DFT (r2SCAN) run on Si₅C₃SnGe [Cm] (remark: doubtful: the cell and its end members may not have kept one structure) finished: formation energy referenced to the Imm2 phases of Si₅C₃Ge₂ and Si₅C₃Sn₂ = 20.67 meV per atom